Simulation summary

When RbSnH2 (C2, monoclinic) is calculated with DFT-r2SCAN, the volume is 29 Å³/atom.